First-principles data

| crystal | space group | theory | volume per atom [A^3/atom] |
|---|---|---|---|
| Ti₂HfVGe₄Si₄ | C222, No. 21 | PBEsol | 15 |